According to r2SCAN+rVV10, the reaction F* + Hf(NEtMe)4 → NEtMe* + HfF(NEtMe)3 (Hf(NEtMe)4 = tetrakis(ethylmethylamido)hafnium) on (111) face of TiN with a complete fluorine adlayer in the bulk-continuation nitrogen sites (0.93 nm² of surface per supercell) (remark: not checked against measurements) has a ΔE_rxn (separated reactants → adsorbed products) of -0.39 eV, a reaction energy from the separated reactants to the separated products of 0.41 eV and an energy of desorption of the volatile product of 0.80 eV.

At the optB88-vdW//r2SCAN+rVV10 level, the reaction Mo(NtBu)2(NMe2)* + H2 → MoH(NtBu)(NHtBu)(NMe2)* on Cu2O(100) with 5.6 bridging OH per nm² (a model of copper's native oxide), carrying the product of O-H* + Mo(NtBu)2(NMe2)2 → O-Mo(NtBu)2(NMe2)* + HNMe2 (1.43 nm² cell) (remark: not checked against measurements) shows a ΔE_rxn (separated reactants → adsorbed products) of 0.34 eV.